{"formula": "H-terminated 4H-SiC(000-1) (one H per top C) with 9.2 H per nm² replaced by Br", "case": "removal of one surface atom as SiBr(g), 0.98 nm² cell", "xc": "HSE06//r²SCAN+rVV10", "remark": "not checked against measurements; a rebuilt layer, which a real surface needn't reach; an upper bound; on the hexagonally stacked one of this polytype's two terraces", "removal energy at the easiest site found, with any ligands taken from the surface [eV]": 4.70}